At the DFT (PBEsol) level, the (010) surface of orthorhombic ordered W0.5Mo0.5Si2 in #65 (3.9 Å film) shows a vacuum work function of 4.48 eV.